{"compound": "otherwise H-passivated Si(001)-2×1 surface with non-rebonded SB steps", "system": "reaction CH3* + H* → CH4(g) (recombinative desorption) at two neighbouring atoms of a step's edge (Si-CH3 and Ge-H), 4.73 nm² cell", "method": "RPBE//r2SCAN+rVV10", "remark": "not checked against measurements; a state with two lone dangling bonds may have a lower, spin-polarized form; its electronic state is in doubt", "reaction energy (to the separated products) [eV]": 1.11, "reaction energy (to the adsorbed products, before desorption) [eV]": 1.21, "desorption energy of the gaseous product [eV]": -0.10}